DFT results

## clean α-Al$_2$O$_3$(0001) surface, ordered monolayer of the phosphonic acid C8H19O3P (R-PO(OH)2 → RPO3H* + H*, R = octyl, H* on a surface anion)
optB88-vdW on rev-vdW-DF2 geometries results
remark: not checked against measurements; a small difference, which magnifies errors; at one density or more, protons moved, so the layer isn't quite the equation's product; at one density or more, includes a rearrangement of the surface
reaction energy per added molecule (on going from 2.56 to 3.41 per nm², negative if favourable): -2.5 eV
reaction energy per added molecule (on going from 3.41 to 5.11 per nm², negative if favourable): -4.2 eV

## pristine Cu(100), ordered monolayer of the thiol C10H5F17S (R-SH → RS* + ½ H2, R = 1H,1H,2H,2H-perfluorodecyl)
r2SCAN+rVV10 on rev-vdW-DF2 geometries results
remark: not checked against measurements; without the metal adatoms that real thiolates bind; a small difference, which magnifies errors
reaction energy per added molecule (on going from 2.25 to 2.63 per nm², negative if favourable): -3.2 eV
reaction energy per added molecule (on going from 2.63 to 3.16 per nm², negative if favourable): -2.3 eV

## bare W(110), ordered monolayer of the alkyne C14H26 (R-C≡CH → RCC* + ½ H2, R = dodecyl)
rev-vdW-DF2 results
remark: not checked against measurements; a small difference, which magnifies errors
reaction energy per added molecule (on going from 3.54 to 4.04 per nm², negative if favourable): -3.7 eV
reaction energy per added molecule (on going from 4.04 to 4.72 per nm², negative if favourable): -4.4 eV

## methylated amorphous SiO2 (a model of SiOCH), with 2.8 Si-CH3 and 1.4 OH per nm², inhibitor layer of ethanol (bound by EtOH → C2H5O* + H*, opening a bond of the surface), 1.45 nm² cell
rev-vdW-DF2//r2SCAN+rVV10 results
remark: r2SCAN+rVV10 missed its lab check on layers' densities and losses; one patch of a glass that a learned potential made; sensitive to the site; the slab may have a lower form; this layer may not form
reaction energy per added molecule (from 0 to 0.7 per nm²): -1.25 eV
reaction energy per added molecule (from 0.7 to 1.4 per nm²): -0.94 eV
reaction energy per added molecule (from 1.4 to 2.1 per nm²): -0.52 eV
reaction energy per added molecule (from 2.1 to 2.8 per nm²): -0.43 eV
reaction energy per added molecule (from 2.8 to 3.4 per nm²): -0.74 eV
reaction energy per added molecule (from 3.4 to 4.1 per nm²): -0.44 eV